With AM05, we obtain for TlInPb2I6 (Amm2) an energy of mixing from TlPbI3 and InPbI3 in the Cmcm structure of 0.010 meV/atom.